Computed values

| formula | case | functional | silver Bader net charge at a total defect charge of +3 [e] | silver Bader net charge at a total defect charge of +2 [e] | silver Bader net charge at a total defect charge of +1 [e] | silver Bader net charge at a total defect charge of -1 [e] |
|---|---|---|---|---|---|---|
| hafnon (hafnium silicate) | Ag_i defect | r²SCAN | 1.09 | 0.87 | 0.55 | -0.29 |